Simulation summary

TASK gives substitutional N on an O site near the amorphous Al2O3/amorphous InGaZnO4 interface (2.5 Å into the amorphous InGaZnO4 from interface 1) (remark: one site in one model; a metastable level in HSE06; includes a wider rearrangement of the stack; the same calculation in HSE06 missed its lab check) a transition level above valence band of amorphous InGaZnO4 (+5/+4) of 1.37 eV.

HISS predicts that In on the Si site near the a-SiO2/a-InGaZnO4 heterointerface (interface model 2) (3.0 Å into the amorphous SiO2 from interface 1, at a site bonded to 4 O) (remark: one site in one model; a metastable level in HSE06; involves a charge at which the stack's own anions bond to each other; the same calculation in HSE06 missed its lab check) has a transition level above valence band of amorphous InGaZnO4 (+1/0) of 1.44 eV.

HSE gives extra O atom at an interstitial site near the amorphous HfO2/amorphous InGaZnO4 interface (5.9 Å into the amorphous InGaZnO4 from interface 2, bonded to 1 In + 1 O + 1 Zn at charge 0, bonded to 1 Ga + 1 In + 1 Zn at charge -2) (remark: one site in one model; a metastable level; its depth differs with its charge; this method missed its lab check) a transition level above valence band of amorphous InGaZnO4 (-1/-2) of 1.40 eV, a transition level below conduction band of amorphous InGaZnO4 (-1/-2) of 1.22 eV, a transition level above valence band of amorphous HfO2 (-1/-2) of 0.85 eV and a transition level below conduction band of amorphous HfO2 (-1/-2) of 4.71 eV.